First-principles data

Ca2RuRhGe2 (calcium ruthenium rhodium germanide) in P-4m2 by DFT-PBEsol → lowest zone-centre optic mode frequency (negative when imaginary) 136.7 cm⁻¹, 300 K lattice-scattering resistivity in the basal plane 38.50 micro-ohm cm, e-ph resistivity at 300 K (I ∥ c) 58.20 micro-ohm cm, electron-phonon coupling strength λ 0.262, electronic mean free path at T = 300 K 5.173 nm
MgIn2Se4 in Fd-3m by r2SCAN+D3(BJ) → theoretical E_g 1.5 eV
tantala in Cmmm, under 9 GPa pressure by DFT-PBEsol (remark: without LO-TO splitting) → highest-frequency Γ mode without LO–TO splitting 918 cm⁻¹
Be2Cd2ZnTe5 (beryllium cadmium zinc telluride) in R3m by DFT-HSE06 → mean atomic volume 29 Å³ per atom
Ti2RhPtAl2 in P-6m2 by rev-vdW-DF2 → mean atomic volume 15 Å³ per atom
LaInSi (lanthanum indium silicide) in P6_3/mmc by DFT-r2SCAN → N(E) within ~0.2 eV of E_F 0.278 states/eV per atom
NaTlSeS2 in Cc by DFT-PBEsol (remark: doubtful) → orientationally averaged electronic relative permittivity ε_r,∞ 9.728, directionally averaged long-wavelength refractive index 3.119
PoSe2 in C2/m by LDA (VWN) (remark: doubtful) → hole effective mass (harmonic mean over directions) 0.209 m₀
Mg-Hf-Ir-In compound MgHfIrIn in F-43m by DFT-r2SCAN (remark: without LO-TO splitting) → highest-frequency Γ mode without LO–TO splitting 266 cm⁻¹
lutetium monosilicide in Cmcm by DFT-HSE06 → mean atomic volume 20 Å³ per atom
Ga6As5N in P31m by DFT-PBEsol → mean atomic volume 20 Å³ per atom
BeZn5Te6 (beryllium zinc telluride) in P3m1 by DFT-r2SCAN → unit cell dimension a 4.259 Å, c-axis lattice parameter 21.09 Å, density ρ 5.520 g/cm^3, ⟨d_NN⟩ 2.597 Å
Mg3ZnS4 in P-43m by DFT-PBEsol → heat of formation -1.3 eV per atom
γ''-NbNi3 in I4/mmm, uniaxial strain ∥ [110]: +1% by SG4 → lowest zone-centre optic mode frequency (negative when imaginary) 184.8 cm⁻¹
Ba2MnZn2As2O2 in I4/mmm, biaxially strained by +0.5% in the (001) plane by DFT-HSE06 → theoretical E_g 0.0 eV
Na2LiAg3C6 in R32, +2.25% uniaxial strain along [11-20] by DFT-r2SCAN → lowest zone-centre optic mode frequency (negative when imaginary) 36.53 cm⁻¹, orientationally averaged electronic relative permittivity ε_r,∞ 3.559, directionally averaged long-wavelength refractive index 1.887
Sr2SiGeO6 in P2_1 by MACE-MPA-0 (machine-learned potential) → arithmetic mean of the Voigt and Reuss shear moduli 28.55 GPa, Young's modulus (Voigt–Reuss–Hill average) 70.51 GPa, Voigt-Reuss-Hill Poisson ratio ν_VRH 0.235, v_L (polycrystal) 4.535 km s⁻¹, transverse acoustic velocity v_T in polycrystalline form 2.670 km s⁻¹, Θ_D (elastic) 353.9 K
Rb5Li3O4 in P-43m by DFT-PBEsol → theoretical E_g 1.6 eV
Ir-Zn-Ga compound Ir2ZnGa in Fm-3m by DFT (LDA) → N(E) within ~0.2 eV of E_F 0.234 states/eV per atom, mean magnitude of the group velocity on the Fermi surface 9.882 10⁵ m/s
Zn-Ir-Sn compound ZnIr2Sn2 in P-3m1, in the MgIr2Sn2 lattice by DFT-r2SCAN → N(E) within ~0.2 eV of E_F 0.412 states/eV per atom
Sr-Pb-Bi compound SrPb2Bi in P4/mmm by LDA (VWN) → mean magnitude of the group velocity on the Fermi surface 6.254 10⁵ m/s
B4N2PAs in P3m1 by PET-MAD-S 1.6 (machine-learned potential) → mean atomic volume 9 Å³ per atom
Mg2SO in Cmmm by r2SCAN+D3(BJ)-ATM (remark: without LO-TO splitting) → highest-frequency Γ mode without LO–TO splitting 556 cm⁻¹
Zr2Se in P63/mmc, +1.5% biaxial strain in the (11-20) plane, other dimensions held by DFT-r2SCAN → ⟨d_NN⟩ 2.804 Å, minimum distance from Zr to its nearest neighbors 2.804 Å, largest Zr–ligand distance in the first coordination shell 2.811 Å